Calculated properties

When monoclinic HgZn$_{4}$S$_{3}$Se$_{2}$ (Cm) ((0001) biaxial strain, ε = +2%) is calculated with DFT (PBEsol), the longest distance from Zn to its first shell of neighbours is 2.448 Å and the strain normal to the (0001) plane is -1.339 %.

When monoclinic intermetallic Mg$_{5}$AgAuZn$_{5}$ (Pm) ((010) biaxial strain, ε = -1.5%) is calculated with DFT (PBEsol), the longest distance from Zn to its first shell of neighbours is 3.076 Å and the strain normal to the (010) plane is 2.114 %.

When monoclinic MgZnO$_{2}$ (magnesium zinc oxide) (C2/m) (under uniaxial strain of +2% in the [001] direction) is calculated with DFT (PBEsol), the longest distance from Zn to its first shell of neighbours is 2.164 Å and the mean transverse strain is -0.504 %.

We ran DFT (r2SCAN) on monoclinic Cd$_{5}$ZnSSe$_{5}$ (Cm) (under uniaxial strain of +1.2% in the [010] direction) and found that its longest distance from Zn to its first shell of neighbours is 2.527 Å and its mean transverse strain is -0.421 %.

When orthorhombic HgZn$_{3}$Se$_{2}$Te$_{2}$ (Pmm2) (under uniaxial strain of +1% in the [100] direction) is calculated with DFT (PBEsol), the longest distance from Zn to its first shell of neighbours is 2.614 Å and the mean transverse strain is -0.315 %.

When monoclinic HgZn$_{3}$S$_{4}$ (mercury zinc sulfide) (Pm) ((010) biaxial strain, ε = +2%) is calculated with DFT (r2SCAN), the longest distance from Zn to its first shell of neighbours is 2.401 Å and the strain normal to the (010) plane is -1.686 %.

We ran DFT (PBEsol) on CdZn2O3 (Imm2) (-0.75% biaxial strain in the (001) plane) and found that its longest distance from Zn to its first shell of neighbours is 1.977 Å and its strain normal to the (001) plane is 1.191 %.

We ran DFT (r2SCAN) on orthorhombic CdZn$_{2}$Te$_{3}$ (cadmium zinc telluride) (C222$_{1}$) ((100) biaxial strain, ε = +2.25%) and found that its longest distance from Zn to its first shell of neighbours is 2.685 Å and its strain normal to the (100) plane is -2.696 %.

We ran DFT (PBE) on orthorhombic CdZn$_{3}$S$_{2}$Se$_{2}$ (Cmm2) ((100) biaxial strain, ε = +0.8%) and found that its longest distance from Zn to its first shell of neighbours is 2.491 Å and its strain normal to the (100) plane is -0.613 %.

When monoclinic Pb$_{3}$Zn$_{2}$SeTe$_{4}$ (C2/m) (under uniaxial strain of -0.8% in the [100] direction) is calculated with DFT (r2SCAN), the longest distance from Zn to its first shell of neighbours is 2.714 Å and the mean transverse strain is 0.185 %.

When orthorhombic Cd$_{2}$ZnS$_{2}$Se (Imm2) (under uniaxial strain of +2% in the [100] direction) is calculated with DFT (PBEsol), the longest distance from Zn to its first shell of neighbours is 2.469 Å and the mean transverse strain is -0.687 %.

When orthorhombic CdZn$_{3}$O$_{4}$ (cadmium zinc oxide) (Amm2) ((001) biaxial strain, ε = -0.5%) is calculated with DFT (PBE), the longest distance from Zn to its first shell of neighbours is 2.060 Å and the strain normal to the (001) plane is 0.761 %.

We ran DFT (PBEsol) on orthorhombic Mg$_{5}$ZnO$_{6}$ (magnesium zinc oxide) (Cmmm) and found that its longest distance from Zn to its first shell of neighbours is 2.140 Å.

We ran DFT (PBEsol) on orthorhombic Rb$_{2}$Zn$_{3}$GeAs$_{4}$ (C222) ((001) biaxial strain, ε = -1%) and found that its longest distance from Zn to its first shell of neighbours is 2.898 Å and its strain normal to the (001) plane is 0.837 %.

We ran DFT (PBEsol) on monoclinic intermetallic Cu$_{7}$Zn (P2/m) (under uniaxial strain of -1% in the [100] direction) and found that its longest distance from Zn to its first shell of neighbours is 2.566 Å and its mean transverse strain is 0.350 %.

When monoclinic MgZnSi$_{2}$N$_{4}$ (Pc) ((001) biaxial strain, ε = -1%) is calculated with DFT (PBE), the longest distance from Zn to its first shell of neighbours is 2.095 Å and the strain normal to the (001) plane is 0.773 %.

When orthorhombic Mg$_{2}$Zn$_{2}$TeSe$_{3}$ (Fmm2) ((001) biaxial strain, ε = +1.5%) is calculated with DFT (PBE), the longest distance from Zn to its first shell of neighbours is 2.668 Å and the strain normal to the (001) plane is -1.835 %.

We ran DFT (PBE) on ZnPdO2 (Pmna) (-1% biaxial strain in the (010) plane) and found that its longest distance from Zn to its first shell of neighbours is 2.034 Å and its strain normal to the (010) plane is 1.573 %.

We ran DFT (PBEsol) on HgZnPI (Pmm2) (-1% biaxial strain in the (001) plane) and found that its longest distance from Zn to its first shell of neighbours is 2.311 Å and its strain normal to the (001) plane is 1.071 %.

When orthorhombic intermetallic Ti$_{3}$Zn (Pmm2) ((001) biaxial strain, ε = -1.5%) is calculated with DFT (PBEsol), the longest distance from Zn to its first shell of neighbours is 2.889 Å and the strain normal to the (001) plane is 1.399 %.

We ran DFT (PBE) on orthorhombic Mg$_{3}$ZnO$_{4}$ (magnesium zinc oxide) (Cmmm) (under uniaxial strain of -0.8% in the [010] direction) and found that its longest distance from Zn to its first shell of neighbours is 2.170 Å and its mean transverse strain is 0.251 %.

We ran DFT (PBE) on orthorhombic intermetallic Nd$_{2}$Zn$_{3}$Tl$_{3}$ (Pmmm) and found that its longest distance from Zn to its first shell of neighbours is 3.400 Å.

We ran DFT (PBE) on monoclinic Hg$_{2}$Zn$_{2}$SeTe$_{3}$ (Pm) ((001) biaxial strain, ε = +1%) and found that its longest distance from Zn to its first shell of neighbours is 2.746 Å and its strain normal to the (001) plane is -0.670 %.

When orthorhombic Cs$_{2}$ZnBr$_{4}$ (cesium zinc bromide) (Pnma) (under uniaxial strain of +1% in the [010] direction) is calculated with DFT (r2SCAN), the longest distance from Zn to its first shell of neighbours is 2.413 Å.

When orthorhombic Zn$_{3}$S$_{2}$Se (Imm2) ((010) biaxial strain, ε = -1%) is calculated with DFT (PBEsol), the longest distance from Zn to its first shell of neighbours is 2.432 Å and the strain normal to the (010) plane is 0.794 %.

We ran DFT (PBEsol) on monoclinic Zn$_{2}$SiGeN$_{4}$ (Pc) ((001) biaxial strain, ε = -2%) and found that its longest distance from Zn to its first shell of neighbours is 2.043 Å and its strain normal to the (001) plane is 1.547 %.

We ran DFT (PBEsol) on monoclinic CdZnMo$_{2}$O$_{8}$ (cadmium zinc molybdenum oxide) (P2) ((100) biaxial strain, ε = +1.6%) and found that its longest distance from Zn to its first shell of neighbours is 2.389 Å and its strain normal to the (100) plane is -1.584 %.

When orthorhombic CdZn$_{3}$Te$_{4}$ (cadmium zinc telluride) (Amm2) is calculated with DFT (PBE), the longest distance from Zn to its first shell of neighbours is 2.714 Å.

We ran r²SCAN+D3(BJ) on monoclinic CdZnCl$_{2}$Br$_{2}$ (Cm) ((100) biaxial strain, ε = +3%) and found that its longest distance from Zn to its first shell of neighbours is 2.660 Å and its strain normal to the (100) plane is -2.363 %.

We ran DFT (r2SCAN) on orthorhombic MgZn$_{3}$Te$_{4}$ (magnesium zinc telluride) (Amm2) and found that its longest distance from Zn to its first shell of neighbours is 2.686 Å.

We ran DFT (PBE) on Zn4Sn2SiGeN8 (P1) (-2% biaxial strain in the (001) plane) and found that its longest distance from Zn to its first shell of neighbours is 2.129 Å and its strain normal to the (001) plane is 1.590 %.

We ran PBE+D3(BJ) on monoclinic H$_{4}$MgZnO$_{4}$ (C2/m) (under uniaxial strain of +0.75% in the [010] direction) and found that its longest distance from Zn to its first shell of neighbours is 2.149 Å and its mean transverse strain is -0.187 %.